HSE06 (partly with r2SCAN force constants) + T-matrix run on 4H-silicon carbide, Li incorporated on the C sublattice, 4H structure, lithium shifted off the quasicubic carbon site to an interstitial-like position next to the vacancy, charge state +3 (remark: not checked against measurements; the defect's scattering is probably a little low; a weak resonance can come from the cell's size; from a small supercell, whose images affect the defect strongly) finished: resonant phonon-scattering frequency = 3.2 THz